We ran optPBE-vdW on neutral O at an interstitial site in Tl₂BiAsTe₄ (P2/m, monoclinic) (supercell of 32 atoms) and found that its theoretical widest gap near the Fermi level is 0.406 eV and its theoretical gap between filled and empty levels is 0.000 eV.

We ran r2SCAN meta-GGA on MgZnPbMnO₆ (R3, rhombohedral) and found that its mean electron effective mass is 0.86 electron masses.

When KLi₂F₃(100) surface (I4/mmm, tetragonal) (film thickness 3.8 Å) is calculated with DFT (PBEsol), the electron affinity is 1.14 eV.

We ran PET-OMat-S (machine-learned potential) on CaIr₄Si₂ (P4₂/mnm, tetragonal) and found that its volume is 16.0 Å³ per atom.

We ran optB88-vdW on a neutral Te vacancy in CdSnSeTe (R3m, rhombohedral) (vs. pure elements, 28 atoms/cell) (remark: doubtful: it includes the strain energy of another functional's geometry) and found that its formation energy is 1.44 eV.

We ran r2SCAN meta-GGA on LaAlO₃(001) surface (C2/c, monoclinic) (film thickness 11.3 Å) and found that its mean distance to the nearest neighbour is 1.872 Å, its distance between the film's outermost nuclei is 10.16 Å and its shortest distance between two atoms is 1.743 Å.

When Ti₂FePtSb₂(110) surface (I4̄2d, tetragonal) (film thickness 4.3 Å) is calculated with HISS, the ionization potential is 4.82 eV.

When a P-on-Cu substitution in cubic Cu₃N (sublattice concentration 1/24) is calculated with HSE06 hybrid DFT (remark: doubtful: a missing or small moment may come from starting with too little spin, or none), the theoretical gap between filled and empty levels is 0.000 eV.

When MgScGa(001) surface (Pnma, orthorhombic) (film thickness 12.4 Å) is calculated with BEEF-vdW (remark: doubtful: it includes the strain energy of another functional's geometry), the surface energy is 1.24 J/m².

We ran DFT-LDA on the (101) surface of theta-Al2Cu (I4/mcm) (5.6 Å film) and found that its work function is 4.62 eV.

We ran HSE06+D3 on a sheet of Zr2TiS6 (C2/m) (2 layers) and found that its theoretical band gap is 1.46 eV.

We ran DFT (PBEsol) on ScHfZr₂Ti₄ (Amm2, orthorhombic) and found that its volume is 19.5 Å³ per atom.

When La₄Ag₃Au (Pm, monoclinic) is calculated with rMS-RPBEl, the density of states within about 0.4 eV of the Fermi level is 0.916 states/eV per atom.

When Ag₄Cu(001) surface (C2/m, monoclinic) (film thickness 11.4 Å) is calculated with DFT (PBEsol), the theoretical band gap is 0.00 eV.

When a sheet of BiSBr (P2₁/m, monoclinic) (thickness of 2 layers) is calculated with TASK, the mean electron effective mass is 0.34 electron masses.

We ran r2SCAN meta-GGA on the (0001) surface of Fe2Al (P-3m1) (5.1 Å film) and found that its work function is 4.37 eV.